{"compound": "vacuum-separated ZrO₂ (001) slab containing 6 cation planes and constructed from the non-centrosymmetric orthorhombic structure (space group Pca2_1)", "system": "polar axis along c, 1×2 supercell (53 Å²) with 2 OH⁻ adsorbed on the positive surface and 2 H⁺ on the negative surface, 2 Lu substituting for Zr and 1 oxygen vacancy, dopants in the outermost cation layer of the negative polar surface", "method": "r2SCAN on r2SCAN+rVV10 geometries", "remark": "the same calculation in r2SCAN+rVV10 missed its lab check; the doped film is only metastable with the dopants in the middle; includes a rearrangement of a face with the dopants in the middle", "ΔE_seg(Lu) relative to the middle of the film, < 0 if favorable [eV per Lu]": -0.107}